First-principles data

With HSE06, we obtain for V_O with 2 added F near the a-SiO2/a-InGaZnO4 interface (3.3 Å into the amorphous InGaZnO4 from interface 1) (remark: one site in one model; includes a wider rearrangement of the stack; a lower structure may be missing; not checked against measurements) a dissociation energy into 2 separate interstitial F atoms 5.1 Å into amorphous InGaZnO4 (positive if bound), Fermi level at the valence band maximum of amorphous InGaZnO4 of -4.12 eV, an energy gained by binding 2 separate interstitial F atoms from 5.1 Å into a-InGaZnO4 (positive if bound), EF at the middle of the a-InGaZnO4 band gap of 1.13 eV and a dissociation energy into 2 separate interstitial F atoms 5.1 Å into amorphous InGaZnO4 (positive if bound), Fermi level at the conduction band minimum of amorphous InGaZnO4 of 1.94 eV.